Computed values

Crystal  Case  Theory  Remark  Result
2H-phase WS2 (P63/mmc) with 6.25% substitution of F for S (dopant density 2.3×10²¹ cm⁻³)  bulk layered host, neutral dopants in periodic supercell geometry, lattice held at undoped r2SCAN+rVV10 values, site sym. m, w/o SOC  LAK on r2SCAN+rVV10 geometries  not checked against measurements; another form is close in energy, and other methods may prefer it  shift on doping of the fourth-lowest level into which the conduction band edge splits (majority spin) 0.258 eV; spectral weight of the fourth-lowest level into which the conduction band edge splits (majority spin) 22 %
P-4m2 phase of GaAlAs2 in which oxygen substitutes for 6.25% of the arsenic atoms (1.4×10²¹ dopants per cm³)  ordered alloy, periodic array of neutral dopants, at the undoped r2SCAN lattice, site symmetry mm2, no spin-orbit coupling  HSE06 on r2SCAN geometries  not checked against measurements; another form is close in energy, and other methods may prefer it; the conduction band edge is ill-defined  shift on doping of the fourth-lowest level into which the conduction band edge splits (majority spin) 0.548 eV; spectral weight of the fourth-lowest level into which the conduction band edge splits (majority spin) 22 %
O-doped Ge (Fd-3m, 6.8×10²⁰ cm⁻³, 1.56 at.% substitutional O)  periodic array of neutral dopants, at the undoped r2SCAN lattice, site symmetry mm2, no spin-orbit coupling, conduction band edge taken at L  HSE06 on r2SCAN geometries  not checked against measurements; another form is close in energy, and other methods may prefer it  doping-induced shift of the fourth-lowest split conduction-band-edge level 0.190 eV; spectral weight of the fourth-lowest split conduction-band-edge level 28 %